Simulation summary

| compound | symmetry | functional | result |
|---|---|---|---|
| Pt6Rh2V | C2/m | r²SCAN | net spin moment 0.13 μ_B/atom |
| PaCuNaSe3 | Cmcm | r²SCAN shifted to the HSE06 gap | RI at 589 nm (along a) 2.71; refractive index n along [010] at λ = 589 nm 2.43; refractive index n_c at 589 nm 2.75 |